Simulation summary

[r²SCAN] GaSn2Bi intermetallic (I-42d): ρ = 6.32 g/cm³, E_compound − E_competing phases = 49 meV/atom, cohesive energy (E_coh) = 2.85 eV atom⁻¹, DOS at the Fermi level = 0.09 per eV per atom